DFT results

compound & space group & functional & result \\
\hline
niobium aluminum boride NbAlB$_4$ & Immm & r²SCAN & average QTAIM charge of Nb 1.32 e; average QTAIM charge of Al 2.31 e; average QTAIM charge of B -0.91 e \\
intermetallic NbRuAu & Cmcm & r²SCAN & ρλ along the worst axis 49.6 ×10⁻¹⁶ Ω m² \\